Calculations on interstitial P (P_i) in cubic yttrium(III) oxide (Ia-3, No. 206) with r²SCAN with HSE06 band edges (remark: a lower state may be missing) yield a highest stable charge state of 5 e and a lowest stable defect charge state of -3 e. With transition-state theory on ωB97M-V//r²SCAN+rVV10, we obtain for the reaction Hf(MeCp)2Me(OMe) → Hf(MeCp)2(OMe)* + Me* (Hf(MeCp)2Me(OMe) = methoxo(methyl)bis(methylcyclopentadienyl)hafnium) on a-HfO2 with a surface OH coverage of 6.7 per nm² (1.19 nm² surface unit cell, gas-phase pressure of 10 Pa) (remark: r2SCAN+rVV10 missed its lab check on sticking probabilities; a lower path may exist; one patch of a glass that a learned potential made; other bonds change too; with estimated vibrations) a log10 k_fwd (k_fwd in s⁻¹, adsorbed reactant) at 250 °C of -5.3. Calculations on the asymmetric 44.4° grain boundary (1 -11 5)/(-1 -1 1) (Σ21) in L12 Al3Sc with DFT (PBEsol) (remark: not checked against measurements) yield a GB energy of 1.05 J m⁻². With ωB97M-V//PBE0-D3(BJ), we obtain for the gas-phase reaction MnCp(CO)2(NH3) → MnCp(CO)(NH3) + CO (remark: this method missed its lab check; unsure, as CCSD(T) disagrees; a ground state's spin is unsure) a bond dissociation enthalpy (BDE) at 298 K of 137.4 kJ mol⁻¹, a reaction free energy at 298 K and 1 bar of 83 kJ mol⁻¹, a reaction free energy at 500 K and 1 bar of 45 kJ mol⁻¹ and a reaction free energy at 700 K and 1 bar of 9 kJ mol⁻¹. With PBE0-D3(BJ)//ωB97X-D3(BJ), we obtain for the gas-phase dissociative ionization e⁻ + NEt3 → CH3CH2N(CH2CH2)CH2CH3⁺ (rearranged) + H + 2 e⁻ (parent molecule: triethylamine) a 0 K thermochemical threshold energy of 8.57 eV. Calculations on amorphous InGaZnO with metal composition In:Ga:Zn = 1:1:4 in atomic ratio with DFT (r2SCAN) (remark: a learned potential made the glass) yield an average Bader charge of In of 1.92 e, an average Bader charge of Ga of 1.92 e, an average Bader charge of Zn of 1.30 e and an average Bader charge of O of -1.29 e. Calculations on wurtzite AlN with Zn on 8.33% of the cation sites and O on 8.33% of the anion sites (stress-free, one quasi-random Al44Zn4N44O4 cell, single domain) with r²SCAN+rVV10 (remark: not checked against measurements) yield a stress-form piezoelectric constant (e33) of 1.45 C/m², a stress-form piezoelectric constant (e31) of -0.56 C/m², a stress-form piezoelectric constant (e15) of -0.32 C/m² and an effective e31 of a clamped film of -0.98 C/m². With DFT (r2SCAN), we obtain for an O atom (bonded to 3 In; 2.93 Å from the defect) at an O vacancy holding one H (charge +1; as H on metal; the missing O was bonded to 1 In and 3 Zn; nearest metals Zn at 2.0 Å, Zn at 2.1 Å, Zn at 2.4 Å, In at 2.5 Å and In at 3.0 Å) in amorphous In-Ga-Zn oxide (In:Ga:Zn = 3:1:1) (remark: not checked against measurements; a learned potential made the glass; without the cell's charged background, about 0.2 eV higher per unit of positive charge; with the core hole its sign may differ) an initial-state O 1s core-level binding energy shift relative to the O average in the defect-free film of -0.18 eV and an initial-state O 1s core-level shift (CLS) from the same atom's binding energy in the pristine structure of -0.06 eV. Calculations on Ta at the Ge position (Ta_Ge) in α-germanium(II) telluride with r²SCAN+rVV10 yield a minimum Ta–Te interatomic distance in charge state +3 of 2.63 Å, a Ta dopant offset from the lattice site at q = +3 of 2.73 Å, a minimum Ta–Te interatomic distance in charge state +2 of 2.69 Å, a Ta dopant offset from the lattice site at q = +2 of 2.76 Å, a minimum Ta–Ge interatomic distance in charge state +1 of 2.71 Å and a Ta dopant offset from the lattice site at q = +1 of 2.74 Å. With binary-encounter-Bethe (BEB) theory on Hartree-Fock orbitals with an ωB97M-V threshold, we obtain for gaseous RuH2(PF3)3 (name: dihydridotris(trifluorophosphine)ruthenium) (remark: not checked against measurements; Hartree-Fock's electronic state may differ from DFT's) a maximum total electron ionization cross section σ_max of 19.9 Å² and an electron ionization (EI) cross-section peak energy of 108 eV. Calculations on Ru(cyclo[CH2CHCHCHCHCH])(CO)3 adsorbed on Ru(0001) precovered with 10.1 O per nm² (periodic surface cell of 1.59 square nanometres) with RPBE//rev-vdW-DF2 (remark: the same calculation in rev-vdW-DF2 missed its lab check on clean surfaces; an adsorbed state may be short-lived) yield a coverage-induced change in adsorption energy from the clean surface (positive if weaker) of 1.99 eV. Calculations on an In atom (bonded to 6 O at 2.03 to 2.61 Å) in In-Ga-Zn oxide (amorphous, 3:2:1 metal atomic ratio) (melt-quench model no. 1, without defects) with r²SCAN with semicore states (remark: such values missed their lab check, which had only other elements; a learned potential made the glass) yield a ¹¹⁵In quadrupolar coupling constant C_Q of -370 MHz. With rev-vdW-DF2//r²SCAN+rVV10, we obtain for MoCl5 adsorbed on a full inhibitor layer of dichlorodimethylsilane (bound by SiMe2Cl2 + H* → SiC2H6Cl* + HCl; 3.6 per nm²), less one molecule per cell, on a-Al2O3 with a surface OH coverage of 7.2 per nm² (1.11 nm² periodic slab model) (remark: not checked against measurements; one patch of a glass that a learned potential made; the slab has a lower form) a molecular adsorption energy (negative if bound) of -0.56 eV. With transition-state theory on rev-vdW-DF2//r²SCAN+rVV10, we obtain for HfCl4 adsorbed on a full inhibitor layer of dichlorodimethylsilane (bound by SiMe2Cl2 + H* → SiC2H6Cl* + HCl; 2.8 per nm²), less one molecule per cell, on a-SiO2 with a surface OH coverage of 4.1 per nm² (1.45 nm² surface unit cell, gas-phase pressure of 10 Pa) (remark: not checked against measurements; one patch of a glass that a learned potential made; the slab has a lower form; with estimated vibrations) a log10(equilibrium coverage) of the molecularly adsorbed species at 250 °C, as a fraction of sites and with reactions neglected of -7.1. Calculations on the gas-phase dissociation ZnEt(NHtBu) → ZnEt + NHtBu with ωB97M-V//ωB97X-D3(BJ) (remark: not checked against measurements) yield a D_0 of 3.33 eV. Calculations on the reaction (MeCp)* + O* → cyclo[C(CH2)CHCHCHCH]* + OH* on Rh(111) with optB88-vdW//rev-vdW-DF2 (remark: not checked against measurements) yield a reaction energy at infinite separation of the adsorbed species of -0.09 eV. With r²SCAN+rVV10 with HSE06 band edges, we obtain for interstitial Al in gamma-InSe (R3m) (in the growth that favours it most, with chemical potentials relative to the elements of -0.72 eV for Al) (remark: a lower state may be missing; the defect may not keep this charge in a larger cell; not checked against measurements) a defect formation energy of the +2 charge state for EF at the valence band edge of 0.81 eV. Calculations on gaseous TaCl2(NMe2) (name: dichloro(dimethylamido)tantalum) with r²SCAN-D4//ωB97X-D3(BJ) (remark: not checked against measurements; a ground state's spin is unsure) yield an ionisation energy (vertical) of 6.44 eV, an adiabatic IE of 6.36 eV, a VEA of 0.35 eV, an adiabatic electron affinity of 0.76 eV and an anion vertical electron detachment energy (VEDE) of 0.92 eV. Calculations on 1/2[11-1](112) slip in ruthenium monosilicide (Pm-3m, No. 221) with DFT (r2SCAN) (remark: not checked against measurements; the energy rises all the way to the end) yield an unstable stacking fault energy γ_usf with relaxation only normal to the slip plane of 1884 mJ/m² and a fractional slip displacement at the energy maximum, relaxed only along the plane normal of 1. Calculations on P_i diffusion in molybdenum (Im-3m, No. 229) (at the highest-energy saddle point for 3D diffusion, P coordinated by 6 Mo) with DFT (r2SCAN) (remark: rough, from a coarse k-mesh) yield a defect relaxation volume of 18.9 Å^3. Calculations on ZrO2 (polar orthorhombic Pca2₁) doped with Sr on 3.12% of the cation sublattice and charge-balanced by vacancies on 1.56% of O sites ((001) thin film, in-plane biaxial strain +1%, one Zr31SrO63 quasirandom supercell, homogeneous ferroelectric switching along the polar/spacer layer-exchange path) with DFT (PBEsol) (remark: not checked against measurements) yield an end-point energy difference of the switching path (final minus initial) at fixed dopant arrangement of 17.1 meV per formula unit and a ½ΔP on switching, c-axis component of 46.1 μC/cm2. With PBE0-D3(BJ)/SMD//B3LYP-D4 with no outer waters, we obtain for the aqueous conversion of [Ce(SO4)2(OH)(H2O)5]²⁻ (dodecahedral, doublet, ligand bound by 2 sulfuryl O) to [Ce(SO4)2(OH)(H2O)3]²⁻ (pentagonal bipyramidal, doublet, ligand bound by 3 sulfuryl O) (balanced by liquid water; ligand, in any protonation state: sulfate) (remark: not checked against measurements) a Gibbs energy change under standard-state conditions at 25 °C of -16.7 kJ mol⁻¹. Calculations on the exchange of a solute V atom with a neighboring Ir vacancy in iridium (Fm-3m, No. 225) (jump vector (0, 0.5, 0.5) in fractional coordinates, jump length 2.72 Å) with RPBE + a wind-force scattering model (remark: the same calculation in r2SCAN missed its lab check; not relaxed in its magnetic state; its sign is often wrong in transition metals) yield an electron-wind coefficient K = Z*_wind ρ for current along the jump (negative for a push along the electron flow) of 154 uOhm cm. Calculations on the dissociation of CH2NH2* into CHNH2* and H* on the Si-terminated TiSi(210) surface (lattice parameters b < c < a) with optB88-vdW//rev-vdW-DF2 (remark: the same calculation in rev-vdW-DF2 missed its lab check) yield an activation energy (Ea) relative to the adsorbed reactant state of 0.86 eV. With ωB97M-V//r²SCAN+rVV10, we obtain for the reaction Zn* + 2 F* + 2 Hhfac(g) → Zn(hfac)2(g) + 2 HF(g) at the added Zn atom (originally bonded to 5 F) on ZnF2(110) with a single ZnF2 unit added (in-plane supercell area: 1.65 nm2) (remark: r2SCAN+rVV10 missed its lab check on which materials etch; a structure isn't fully relaxed) an overall ΔE per removed atom of 1.07 eV. Calculations on Ga0.75Sc0.25N (wurtzite), Al content 33.3% of cation sites (fully relaxed, single Ga20Al16Sc12N48 SQS) with r²SCAN+rVV10 (remark: not checked against measurements) yield an ε11^S (static, ⊥ c) of 9.78 and an ε33^S (static) of 12.33. With DFT (r2SCAN), we obtain for an O atom (bonded to 1 In, 1 Ga and 1 Zn at 1.83 to 2.11 Å) in In-Ga-Zn oxide (amorphous, 1:3:6 metal atomic ratio) (melt-quench model no. 3, without defects) (remark: such values missed their lab check; a learned potential made the glass) a C_Q(¹⁷O) of 4.97 MHz and an EFG asymmetry parameter η of 0.83. Calculations on a Sn-vacancy complex (V_Si–Sn_Si) in elemental silicon-I (minimum-energy configuration at every charge state) with DFT (r2SCAN) yield a relaxation volume of the defect with charge -1, electron chemical potential at the VBM of -10.9 Å^3, a trace of the relaxation volume tensor for q = -1, EF at the CBM of -8.1 Å^3, a minimum dE_f/dε over defect orientations for biaxial tensile strain in the (001) plane, q = -1, EF at the VBM of 70 meV/%, a largest (most positive) strain derivative of the formation energy among defect orientations, (001) biaxial tension, charge state -1, Fermi level at the valence band maximum of 110 meV/%, a strain derivative of the defect formation energy for uniaxial stress along [110] (tensile strain positive), charge state -1, EF at the VBM, minimum over defect orientations of -46 meV/% and a max. dE_f/dε over orientations (uniaxial stress ∥ [110], tensile ε > 0, q = -1, EF = E_VBM) of 112 meV/%. Calculations on CH3CH2CHC* on N/Ti-terminated TiN(100) with RPBE//rev-vdW-DF2 (remark: the same calculation in rev-vdW-DF2 missed its lab check) yield a ΔE_form (ref. CH4(g) and H2(g)) of 5.50 eV. With DFT (r2SCAN), we obtain for an O atom (bonded to 1 In, 1 Ga and 1 Zn; 3.11 Å from the defect) at an O vacancy holding two H (charge 0; as two H on metals; the missing O was bonded to 1 In and 2 Ga; nearest metals Ga at 1.6 Å, In at 2.2 Å, Ga at 2.5 Å, Zn at 2.9 Å and Ga at 3.6 Å) in low-density amorphous structure of InGaZnO4 at 5.53 grams per cubic centimetre (remark: such values missed their lab check; a learned potential made the glass) a C_Q(¹⁷O) of -4.22 MHz and an EFG asymmetry parameter η of 0.83. With ωB97M-V//ωB97X-D3(BJ), we obtain for gaseous V(SiH3)3⁺ (rearranged, cation of: tris(silyl)vanadium) a spin multiplicity of the ground state of 4. Calculations on cyclo[CH(SiH2)CHCHCHCH](ads) → C5H5(ads) + SiH2(ads) over Ni/Si-terminated NiSi (111) with harmonic transition-state theory on RPBE//rev-vdW-DF2 (remark: further bonds break past the saddle) yield a log10 k_fwd (s⁻¹) at 200 °C of 10.1, a log10 k_fwd (s⁻¹) at 300 °C of 10.7, a log10 k_fwd (s⁻¹) at 400 °C of 11.1 and a log10 of the reverse rate coefficient in s⁻¹ per surface site at 300 °C, for unit coverages of the reacting species of 5.8.